{"formula": "LaAuAl", "sg": "Imm2", "case": "(100) facet, 6.9 Å thin film", "xc": "r2SCAN", "density of states within about 0.2 eV of the Fermi level [states/eV per atom]": 0.736}